formula & case & theory & remark & result \\
\hline
reaction Co(NO)* → Co* + NO* on Co/Si-terminated CoSi(100) precovered with 15.4 Si per nm² & surface cell area 1.17 nm² & RPBE//rev-vdW-DF2 & the surface itself rearranges; the program warned about an electronic state; the layer rearranges into a higher form than its reference, and a lower one may exist & activation barrier from the adsorbed reactant 0.83 eV; energy of the transition state less that on the clean surface, both relative to the gas -0.69 eV \\
the reaction NH2NH* → NH2N* + H* on Mo(321) & - & rev-vdW-DF2 & this method missed its lab check & activation barrier from the adsorbed reactant 0.85 eV \\